{"formula": "pristine β-Ga2O3(010)", "case": "surface Ga atom (bonded to 3 O, and to O of the adsorbate; 0.1 Å below the adsorbate-free surface's top heavy atom; Ga-O 1.76 to 1.87 Å, Ga-adsorbate O 1.94 Å) beside reacted HCOOH (split into CHO2 (on Ga) and H (on O)), surface concentration Γ = 0.73 nm⁻²", "xc": "HSE06 ΔSCF on r2SCAN+rVV10 geometries", "remark": "its lab check passed, but had no case like this; the surface is metastable, as it has a lower form; other products may be lower", "core-level Ga 2p3/2 binding-energy shift (relative to the substrate's own line) [eV]": -0.09}
{"formula": "clean GaN(10-10) surface", "case": "surface Ga atom (bonded to 3 N, and to C of the adsorbate; 0.2 Å above the adsorbate-free surface's top heavy atom) beside reacted SiHMe3 (split into C2H7Si (on N) and CH3 (on Ga)), surface concentration Γ = 1.01 nm⁻²", "xc": "PBEsol ΔSCF on r2SCAN+rVV10 geometries", "remark": "its lab check passed, but had no case like this; other products may be lower", "core-level Ga 2p3/2 binding-energy shift (relative to the substrate's own line) [eV]": 0.29}